Computed values

WC predicts that ZnMnGe (space group P4/nmm, No. 129) (remark: not the ground state) has a N(E) within ~0.2 eV of EF of 0.559 states/eV per atom, a spin polarization P close to the Fermi level of -22.46 % and a largest on-site spin moment of 2.106 Bohr magnetons.
WC gives Ti3NbC2N2 (space group R-3m, No. 166) (pressurized to 6 GPa) a N(E) within ~0.2 eV of EF of 0.365 states/eV per atom.
PET-OMat-S (machine-learned potential) predicts that RhCu (space group Pm-3m, No. 221) has an enthalpy of formation of 0.16 eV atom⁻¹.
r2SCAN predicts that CdTiTeO6 (space group P-31c) has a directional harmonic mean hole mass ⟨1/mh*⟩⁻¹ of 1.686 mₑ.
AM05 gives BaZrSe3 (space group I4/mcm) a theoretical electronic band gap of 0.56 eV.
SCAN+rVV10 gives GaAl4P2As3 (space group R3m, No. 160) a theoretical electronic band gap of 1.49 eV.
MACE-MPA-0 (machine-learned potential) gives CdWN2 (space group P6_3/mmc, No. 194) (keeping the ZnWN2 lattice) (remark: doubtful: it relaxed to a cell whose proportions differ from the given one's by over 8%) a G_VRH of 93.23 GPa, an isotropic Young's modulus in the Voigt–Reuss–Hill (VRH) scheme of 263.4 GPa, a c11 of 656.9 GPa, a c12 of 395.4 GPa, a c13 of 414.1 GPa and a c33 of 775.6 GPa.
r2SCAN+D3(BJ) predicts that VSeS (space group Pm, No. 6) has a N(E) within ~0.4 eV of EF of 0.414 states/eV per atom, a spin polarization P close to the Fermi level of 20.73 % and a largest on-site spin moment of 1.144 Bohr magnetons.